Computed values

Compound & System & Functional & Remark & Log10 of the prefactor of the reaction from the adsorbed state in s⁻¹ (250 °C) & Log10 of the rate constant of the reaction from the adsorbed state in s⁻¹ (250 °C) \\
\hline
TiN(100) (clean surface) & reaction [C5H9O2]* + Ru(EtCp)2 → EtCp* + [C5H9O2]Ru(EtCp)* (Ru(EtCp)2 = bis(ethylcyclopentadienyl)ruthenium) at a full inhibitor layer of pivalic acid (bound by tBuCOOH → C5H9O2* + ½ H2; 3.9 per nm²), 1.78 nm² supercell, gas pressure 10 Pa & transition-state theory on r2SCAN+rVV10 & not checked against measurements; from a constrained structure, not a true saddle; its electronic state is in doubt; the reference layer relaxed to a lower form; with estimated vibrations & 13.5 & -83.8 \\
Ru (0001), bare & reaction [C4H9S]* + HfCp(OMe)3 → OMe* + [C4H9S]Hf(C5H5)(OMe)2 (HfCp(OMe)3 = (cyclopentadienyl)trimethoxohafnium) at a full inhibitor layer of butanethiol (bound by BuSH → C4H9S* + ½ H2; 5.7 per nm²), 1.57 nm² supercell, gas pressure 10 Pa & transition-state theory on r2SCAN+rVV10 & not checked against measurements; from a constrained structure, not a true saddle; with estimated vibrations & 8.4 & -50.8 \\